Computed values

| crystal | space group | system | theory | largest shift of a host atom [Å] |
|---|---|---|---|---|
| ordered Ge₀.₇₅Si₀.₂₅ | P6̄m2 | neutral interstitial H (Hᵢ), 32-site supercell | r2SCAN | 0.502 |
| hafnium orthosilicate (HfSiO₄) | I4̄m2 | neutral O monovacancy (V_O), 24-atom supercell, +1% in-plane biaxial strain, (001)-oriented in the ordered crystal's frame | PBE | 0.322 |
| Al₅N₂PAs₂ | R3m | neutral Al monovacancy (V_Al) (site 4 of 5), 30-site supercell | PBE | 0.387 |
| In₄GaAlP₆ | Pm | neutral interstitial H (Hᵢ), 24-site supercell | PBE | 0.478 |
| Ga₂Al₂N₃P | P3m1 | neutral interstitial Li (Liᵢ), 32-site supercell | PBEsol | 0.223 |
| Li16Nb2N8O | R-3 | neutral N interstitial, 27-atom cell | PBE | 0.642 |
| α-LiSiNO | - | neutral Li self-interstitial (Liᵢ), 32-site supercell | PBE | 0.983 |
| orthorhombic palladium monogermanide | - | neutral interstitial B (Bᵢ), 32-site supercell | r2SCAN | 0.301 |
| zirconium ditelluride (ZrTe₂) | P3̄m1 | neutral interstitial H (Hᵢ), 27-site supercell | PBE+D3(BJ) | 0.275 |
| Li₂TaNbO₆ | R3 | neutral interstitial F (Fᵢ), 40-site supercell | PBE | 0.360 |
| Pb₂Si₃C₅ | C2 | neutral C monovacancy (V_C) (site 3 of 3), 30-site supercell | PBE | 0.263 |
| niobium diphosphide (NbP₂) | C2/m | neutral interstitial B (Bᵢ), 36-site supercell | PBEsol | 0.271 |